DFT results

NH2/NH-terminated β-Si3N4(0001) (6.0 NH2/nm², 6.0 NH/nm²), etch step (*N)2(*NH)GeF + HCl(g) → (*N)2GeClF···*NH2 (HCl adding across the Ge-N back bond (to *NH); Ge in place of the reacting Si atom), simulation box with 1.50 nm² in-plane area by HSE06-D3(BJ)//r²SCAN+rVV10 (remark: r2SCAN+rVV10 missed its lab check on barriers; a higher saddle may lie on the way) -> transition state energy E_TS referenced to the free reactants 0.24 eV, activation barrier in the backward direction from an intermediate 0.99 eV
clean (0001) surface of ruthenium, reaction Ru(chd)(CO)3 → Ru(chd)(CO)2* + CO* (Ru(chd)(CO)3 = tricarbonyl(1,3-cyclohexadiene)ruthenium) at a full inhibitor layer of bis(dimethylamino)dimethylsilane (bound by SiMe2(NMe2)2 → SiC6H17N2* + ½ H2; 1.9 per nm²), 1.57 nm² of surface per supercell by rev-vdW-DF2//r²SCAN+rVV10 (remark: not checked against measurements; the inhibitors move aside, over an unknown barrier; the top may be a constrained point on the way into the layer) -> ΔE_TS (vs. separated reactants) 0.59 eV, ΔE‡ shift of the TS level by the inhibitor (inhibited − uninhibited, best site on each) 4.03 eV
hydrogenated amorphous silicon carbonitride (SiCN:H) with 39% H (modelled as Si36N22C28H54), reaction Si-H + CH3OH → Si-OCH3 + H2 of one molecule with one Si-H bond, mean over 3 typical bonds by r²SCAN on r²SCAN+rVV10 geometries (remark: barely checked against measurements; the glass is a bond-switching model; probably about 0.2 eV too low, to judge by coupled cluster on molecules) -> E_TS (vs. free gas + empty glass) 1.73 eV, barrier height from the molecule's lowest-energy configuration adjacent to the bond 1.98 eV
clean (110) surface of tungsten, reaction [C2H3O2]* + Hf(OiPr)4 → OiPr* + [C2H3O2]Hf(OiPr)3* (Hf(OiPr)4 = tetraisopropoxohafnium) at a full inhibitor layer of acetic acid (bound by AcOH → C2H3O2* + ½ H2; 7.4 per nm²), 1.48 nm² of surface per supercell by rev-vdW-DF2//r²SCAN+rVV10 (remark: not checked against measurements; from a constrained structure, not a true saddle) -> ΔE_TS (vs. separated reactants) 6.70 eV, activation barrier from the adsorbed state 7.45 eV
clean (0001) surface of cobalt, reaction MoCl5 → MoCl4* + Cl* at a full inhibitor layer of acetylacetone (enol) (bound by Hacac → C5H7O2* + ½ H2; 2.7 per nm²), less one molecule per cell,, 1.47 nm² of surface per supercell by r²SCAN+rVV10 (remark: not checked against measurements) -> ΔE_TS (vs. separated reactants) -3.99 eV, activation barrier from the adsorbed state 0.51 eV, energy of the adsorbed products relative to the separated reactants -4.20 eV
amorphous WO3 surface bearing 4.1 OH groups per square nanometer, a model of the native oxide on W metal, reaction O-H* + SiMe2(NMe2)2 → O-SiMe2(NMe2)* + HNMe2 (with further changes of bonds; SiMe2(NMe2)2 = bis(dimethylamino)dimethylsilane), 1.46 nm² of surface per supercell by optB88-vdW//r²SCAN+rVV10 (remark: r2SCAN+rVV10 missed its lab check on barriers; a lower path may exist; one patch of a glass that a learned potential made; other bonds change too; the saddle may be that of another motion) -> ΔE_TS (vs. separated reactants) -1.44 eV, largest step barrier relative to a minimum on the path 0.29 eV
amorphous SiO2 surface bearing 4.1 OH groups per nm², reaction [C3H8Si]H* + RuO4 → [C3H8Si]ORuO2(OH)* at a full inhibitor layer of (dimethylamino)trimethylsilane (bound by SiMe3(NMe2) + H* → SiC3H9* + C2H7N; 2.8 per nm²), less one molecule per cell,, 1.45 nm² of surface per supercell by rev-vdW-DF2//r²SCAN+rVV10 (remark: not checked against measurements; one patch of a glass that a learned potential made; the slab has a lower form) -> ΔE_TS (vs. separated reactants) 0.95 eV, activation barrier from the adsorbed state 1.32 eV, energy of the adsorbed products relative to the separated reactants -0.44 eV
bare TiN(100) surface, reaction [C4H9S]* + Ru(dmbd)(CO)3 → [C4H9S]Ru(dmbd)(CO)2* + CO (Ru(dmbd)(CO)3 = tricarbonyl(2,3-dimethylbutadiene)ruthenium) at a full inhibitor layer of butanethiol (bound by BuSH → C4H9S* + ½ H2; 5.6 per nm²), less one molecule per cell,, 1.78 nm² of surface per supercell by rev-vdW-DF2//r²SCAN+rVV10 (remark: not checked against measurements; from a constrained structure, not a true saddle; the reference layer relaxed to a lower form) -> ΔE_TS (vs. separated reactants) 2.62 eV
hydroxylated monoclinic ZrO2 (-111) surface with a bridging OH density of 4.5 nm⁻², reaction [C5H7O2]* + Ru(tmm)(CO)3 → [C5H7O2]Ru(tmm)(CO)2* + CO (Ru(tmm)(CO)3 = tricarbonyl(trimethylenemethane)ruthenium) at a full inhibitor layer of acetylacetone (enol) (bound by Hacac + OH* → C5H7O2* + H2O; 3.0 per nm²), 1.33 nm² of surface per supercell by r²SCAN+rVV10 (remark: not checked against measurements; from a constrained structure, not a true saddle) -> ΔE_TS (vs. separated reactants) 4.55 eV, activation barrier from the adsorbed state 5.02 eV
H-covered 4H-SiC(000-1) with bilayer steps, apart from the reacting sites, reaction SiHCl3(g) → SiHCl2* + Cl* (dissociative adsorption) at two neighbouring atoms of a step's edge (bare Si and bare Si), slab model with a 2.62 nm² lateral cell by r²SCAN+rVV10 (remark: this method missed its lab check on barriers; a lower path may exist; a spin crossing wasn't calculated; a structure isn't fully relaxed; its electronic state is in doubt) -> relative energy of the transition state (zero = separated reactants) -0.07 eV
bare Mo(110), reaction Mo(NMe2)4 → Mo(NMe2)3* + NMe2* (Mo(NMe2)4 = tetrakis(dimethylamido)molybdenum) at a full inhibitor layer of acetic acid (bound by AcOH → C2H3O* + O* + ½ H2; 3.9 per nm²), 1.54 nm² cell by r²SCAN+rVV10 (remark: not checked against measurements; the inhibitors move aside, over an unknown barrier; the top may be a constrained point on the way into the layer) -> ΔE_TS (vs. separated reactants) 0.51 eV, ΔE‡ shift of the TS level by the inhibitor (inhibited − uninhibited, best site on each) 4.78 eV
amorphous Al2O3 surface bearing 7.2 OH groups per nm², reaction O-H* + MoO2Cl2 → O-MoO2Cl* + HCl at a full inhibitor layer of pivalic acid (bound by tBuCOOH + OH* → C5H9O2* + H2O; 3.6 per nm²), less one molecule per cell,, 1.11 nm² of surface per supercell by ωB97M-V//r²SCAN+rVV10 (remark: not checked against measurements; from a constrained structure, not a true saddle; one patch of a glass that a learned potential made; the slab has a lower form; the true top may be higher) -> ΔE_TS (vs. separated reactants) 0.04 eV, activation barrier from the adsorbed state 1.11 eV
amorphous SiBCN with 8% H (modelled as Si28B24N54C8H10), reaction B-N + H2O → B-OH + H-N of one molecule with one B-N bond, at one 1.45 Å bond picked for a low transition state, with the attacked B bonded to 3 N, and the leaving N to 1 H and 2 B at angles of 104° and 118° to the bond by rev-vdW-DF2 on r²SCAN+rVV10 geometries (remark: barely checked against measurements; the glass is a bond-switching model; this glass's gap and easiest reactions may be those of defects; probably about 0.2 eV too low, to judge by coupled cluster on molecules; the attacked bond doesn't fully break) -> E_TS (vs. free gas + empty glass) -0.25 eV
H-saturated Si(100)-(2×1) dimer surface, one H per dimer atom, reaction Si-H* + MoOCl4 → Si-MoOCl3* + HCl (ligand exchange on a hydrogen-ended surface), slab model with a 1.18 nm² lateral cell by HSE06-D3(BJ)//r²SCAN+rVV10 (remark: not checked against measurements; a higher saddle may lie on the way; its electronic state is in doubt; the path was followed in a higher electronic state) -> relative energy of the transition state (zero = separated reactants) 0.01 eV, reverse barrier height with respect to the products in their adsorbed state 0.55 eV
amorphous HfO2 surface bearing 6.7 OH groups per nm², reaction Hf(NMe2)4 → HfC8H24N4(H)* (in which the surface's O-H bond parts, with what it took from the surface in brackets; Hf(NMe2)4 = tetrakis(dimethylamido)hafnium), 1.19 nm² of surface per supercell by r²SCAN+rVV10 (remark: this method missed its lab check on barriers; from a constrained structure, not a true saddle; one patch of a glass that a learned potential made) -> ΔE_TS (vs. separated reactants) -2.45 eV
ZrSiO4 glass, reaction Zr-O + H2O → Zr-OH + H-O of one molecule with one Zr-O bond, at one 2.02 Å bond selected for low product energy, attacked Zr coordinated by 6 O, leaving O by 3 Zr, Zr–O–Zr angles of 92° and 159° to the breaking bond by rev-vdW-DF2 on r²SCAN+rVV10 geometries (remark: barely checked against measurements; a learned potential made the glass; other bonds change too; probably about 0.2 eV too low, to judge by coupled cluster on molecules; the search is unsure in glasses with a metal; the attacked bond doesn't fully break; a higher saddle may lie on the way) -> E_TS (vs. free gas + empty glass) 0.96 eV
clean C54-TiSi2(001) surface, reaction HfCl4 → HfCl3* + Cl* at a full inhibitor layer of ethanol (bound by EtOH → C2H5O* + H*; 5.1 per nm²), less one molecule per cell,, 1.57 nm² of surface per supercell by optB88-vdW//r²SCAN+rVV10 (remark: not checked against measurements; from a constrained structure, not a true saddle; the inhibitors move aside, over an unknown barrier; the slab has a lower form) -> ΔE_TS (vs. separated reactants) -0.97 eV, ΔE‡ shift of the TS level by the inhibitor (inhibited − uninhibited, best site on each) 2.24 eV
amorphous TiO2 surface bearing 4.1 OH groups per nm², reaction [C4H12NSi]* + Ru(tmm)(CO)3 → [C4H12NSi]Ru(tmm)(CO)2* + CO (Ru(tmm)(CO)3 = tricarbonyl(trimethylenemethane)ruthenium) at a full inhibitor layer of bis(dimethylamino)dimethylsilane (bound by SiMe2(NMe2)2 + H* → SiC4H12N* + C2H7N; 2.0 per nm²), 1.46 nm² of surface per supercell by optB88-vdW//r²SCAN+rVV10 (remark: not checked against measurements; an unconfirmed saddle; one patch of a glass that a learned potential made) -> ΔE_TS (vs. separated reactants) 1.08 eV, activation barrier from the adsorbed state 1.87 eV
organosilicate glass (SiCOH) with CH2 as a quarter of its bridges (modelled as Si32C16O48H32), reaction Si-O + NH3 → Si-NH2 + H-O of one molecule with one Si-O bond, at one 1.64 Å bond picked as typical, with the attacked Si bonded to 2 O and 2 C, and the leaving O to 2 Si at an angle of 131° to the bond by rev-vdW-DF2 on r²SCAN+rVV10 geometries (remark: barely checked against measurements; the glass is a bond-switching model; probably about 0.2 eV too low, to judge by coupled cluster on molecules) -> E_TS (vs. free gas + empty glass) 1.95 eV, barrier height from the molecule's lowest-energy configuration adjacent to the bond 2.16 eV
fluorosilicate glass (SiOF) with 7 atomic percent fluorine (model composition Si36F8O68), reaction Si-O + NH3 → Si-NH2 + H-O of one molecule with one Si-O bond, single typical site: bond length 1.62 Å, Si under attack with 4 O neighbors, departing O with 2 Si neighbors and a bond angle of 150° by PBE0-D3(BJ) on r²SCAN+rVV10 geometries (remark: barely checked against measurements; the glass is a bond-switching model; probably about 0.2 eV too low, to judge by coupled cluster on molecules) -> E_TS (vs. free gas + empty glass) 1.51 eV, barrier height from the molecule's lowest-energy configuration adjacent to the bond 1.84 eV
bare Cu(111), reaction [C2H5O]* + Hf(MeCp)2Me(OMe) → Me* + [C2H5O]Hf(MeCp)2(OMe) (Hf(MeCp)2Me(OMe) = methoxo(methyl)bis(methylcyclopentadienyl)hafnium) at a full inhibitor layer of ethanol (bound by EtOH → C2H5O* + ½ H2; 4.7 per nm²), less one molecule per cell,, 1.48 nm² cell by optB88-vdW//r²SCAN+rVV10 (remark: not checked against measurements; a higher saddle may lie on the way; an unconfirmed saddle) -> ΔE_TS (vs. separated reactants) 0.05 eV, activation barrier from the adsorbed state 1.22 eV
organosilicate glass (SiCOH) with CH3/Si = 2/3 (Si27C18O45H54 model), reaction Si-O + H2O → Si-OH + H-O of one molecule with one Si-O bond, one 1.64 Å bond chosen for a low-energy final state, first coordination shell 3 O + 1 C around the attacked Si and 2 Si around the leaving O, whose bond angle is 140° by r²SCAN+rVV10 (remark: barely checked against measurements; the glass is a bond-switching model; probably about 0.2 eV too low, to judge by coupled cluster on molecules) -> E_TS (vs. free gas + empty glass) 1.28 eV, barrier height from the molecule's lowest-energy configuration adjacent to the bond 1.68 eV